compound & symmetry & case & method & remark & result \\
\hline
CaCuO2 & P4/mmm & Y substituting for Ca, 1 in 8 & DFT (PBE) & - & electronic density of states near the Fermi level (within about 0.4 eV) 0.173 states/eV per atom \\
B2 RuSc & Pm$\bar{3}$m & - & DFT (PBE) & doubtful & electronic density of states near the Fermi level (within about 0.4 eV) 0.838 states/eV per atom \\
MoTiN & P3m1 & point defect Ti$_{Mo}$ (q = 0), 27-atom supercell & DFT-LDA & - & electronic density of states near the Fermi level (within about 0.4 eV) 0.476 states/eV per atom \\
(0 0 1) ZnMnTe$_{2}$ surface & Pnnm & d$_{slab}$ = 6.3 Å & DFT-LDA & - & electronic density of states near the Fermi level (within about 0.4 eV) 0.597 states/eV per atom; spin polarisation in the vicinity of the Fermi level -27.01 %; largest atomic spin magnetic moment 3.474 μ_B \\
WNbSe$_{4}$ & P$\bar{6}$m2 & point defect As$_{Se}$ (next to 3 W), site fraction 1/16 & r²SCAN+D3(BJ) & - & electronic density of states near the Fermi level (within about 0.4 eV) 0.507 states/eV per atom \\
Al$_{8}$C$_{3}$Si$_{3}$ & P$\bar{1}$ & point defect V$_{Si}$ (q = 0) (8-fold site), 28-atom supercell & PBEsol+D3 & - & electronic density of states near the Fermi level (within about 0.4 eV) 0.247 states/eV per atom \\
nickel & R$\bar{3}$m & point defect H$_{i}$ (q = 0), (111)-oriented, in-plane biaxial strain of +1.6%, supercell size 27 atoms & DFT (PBEsol) & - & electronic density of states near the Fermi level (within about 0.4 eV) 1.535 states/eV per atom; spin polarisation in the vicinity of the Fermi level -68.44 %; net spin magnetic moment per cell 17.09 μ_B; largest atomic spin magnetic moment 0.664 μ_B \\
TaWS4 & - & sheet & r2SCAN meta-GGA & - & electronic density of states near the Fermi level (within about 0.4 eV) 0.364 states/eV per atom \\